First-principles data

compound & case & theory & remark & result \\
\hline
gas-phase reaction Al(C2H5)3 → Al(C2H5)2 + C2H5 & - & CCSD(T)//PBE0-D3(BJ) & not checked against measurements & ΔH_298K of reaction 320.1 kJ/mol \\
In + Os system (two neutral atoms in free space) & lowest electronic state found, classical scattering by the repulsive part of the potential, by centre-of-mass energy & scalar-relativistic ωB97M-V & not checked against measurements & σm at 100 eV 5.53 Å²; σm at 300 eV 3.59 Å²; σm at 1000 eV 2.08 Å²; σm at 3000 eV 1.18 Å² \\
surface reaction NH3* + F* → NH2* + HF* on the Al-terminated RuAl(100) surface & - & harmonic transition-state theory on r2SCAN+rVV10//rev-vdW-DF2 & the same calculation in rev-vdW-DF2 missed its lab check on barriers & log10 kb (s⁻¹ per site, unit coverages) at 300 °C 10.4 \\
vapor-phase oxidative addition (OA) step Pt(CH3)2 + CH3CH2I → Pt(C2H5)(CH3)2I & - & r2SCAN-D4//ωB97X-D3(BJ) & the same calculation in ωB97M-V missed its lab check on activation energies; backside and radical paths weren't searched & ΔH‡(298 K) relative to separated reactants on the singlet surface -39.7 kJ/mol \\